Computed values

| Compound | Space group | Case | Theory | Computed bandgap energy [eV] |
|---|---|---|---|---|
| Li-Rh-Al compound LiRhAl₂ | Fm3̄m | at the lattice parameters of LiRhGa₂ | vdW-DF-cx | 0.00 |
| calcium tin fluoride CaSnF₆ | Fm3̄m | at the lattice parameters of CaPbF₆ | vdW-DF-C09 | 4.80 |